compound & symmetry & system & method & result \\
\hline
CdZnSSe & P3m1 & Al substituting for Zn (site 3 of 3), 1 in 9 & DFT-PBEsol & substitution energy E$_{sub}$ 0.41 eV \\
Mo$_{3}$S$_{8}$Ti & P$\bar{6}$m2, hexagonal & - & HSE03 & calculated energy gap between occupied and unoccupied states 0.015 eV \\